Ag1 Cu9(100) (#12), slab thickness = 8.1 Å
functional: r2SCAN
avg. NN distance rNN: 2.461 Å
geometric slab thickness excluding atomic radii: 7.155 Å
shortest interatomic distance: 2.409 Å

C3 Hf8 N2 (#12), neutral C monovacancy (site 2 of 2), 26-atom supercell
functional: optB88-vdW
mean density of states in a window of roughly ±0.4 eV centred on EF: 0.527 states/eV per atom